Calculated properties

Formula & Space group & Functional & avg. NN distance at the Li site (4 neighbors) [angstrom] \\
\hline
VLiI2F & P2/m & DFT (PBEsol) & 2.885 \\
Li2GeS3 & Cc & DFT (PBE) & 2.457 \\